Computed values

Mg<sub>2</sub>LaAs<sub>2</sub>, film, in (10-11) orientation,, thickness ≈ 10 Å, indices referred to the ordered cell; WC; density of electronic states g(E) within roughly 0.2 eV on either side of the Fermi level: 0.461 states/eV per atom
V, (0001) film, about 11 Å thick, with Nb for the outermost V; r2SCAN; density of electronic states g(E) within roughly 0.2 eV on either side of the Fermi level: 1.496 states/eV per atom
La<sub>2</sub>SbTe<sub>3</sub> (No. 129), (100) face, film thickness 6.6 Å; PBEsol; density of electronic states g(E) within roughly 0.2 eV on either side of the Fermi level: 0.630 states/eV per atom
Au<sub>2</sub>Bi<sub>3</sub> (No. 194), (0001) face, film thickness 6.7 Å; r²SCAN+SOC (remark: doubtful); density of electronic states g(E) within roughly 0.2 eV on either side of the Fermi level: 0.544 states/eV per atom
SrPt<sub>2</sub>ZnGe (No. 119); HSE06; density of electronic states g(E) within roughly 0.2 eV on either side of the Fermi level: 0.419 states/eV per atom
Ta<sub>7</sub>Mo (No. 139); LDA; density of electronic states g(E) within roughly 0.2 eV on either side of the Fermi level: 1.209 states/eV per atom
Sn4SbP2 (R-3m), (10-11) surface, 10.5 Å film; optB88-vdW; density of electronic states g(E) within roughly 0.2 eV on either side of the Fermi level: 0.434 states/eV per atom
Pd6Ge2As (P-62m), (10-10) surface, 11.9 Å film; HSE06; density of electronic states g(E) within roughly 0.2 eV on either side of the Fermi level: 0.210 states/eV per atom
SrCa<sub>2</sub>MgAu<sub>4</sub> (No. 166), (10-10) face, film thickness 7.2 Å; PBEsol (remark: doubtful); density of electronic states g(E) within roughly 0.2 eV on either side of the Fermi level: 0.560 states/eV per atom
Zr<sub>2</sub>Sn (No. 62), (100) face, film thickness 11.8 Å; HSE06; density of electronic states g(E) within roughly 0.2 eV on either side of the Fermi level: 0.761 states/eV per atom
IrAl<sub>2</sub> (No. 189), (10-10) face, film thickness 18.4 Å; PBEsol; density of electronic states g(E) within roughly 0.2 eV on either side of the Fermi level: 0.343 states/eV per atom
Rh<sub>3</sub>Sn (No. 221), (111) face, film thickness 9.0 Å; WC; density of electronic states g(E) within roughly 0.2 eV on either side of the Fermi level: 1.131 states/eV per atom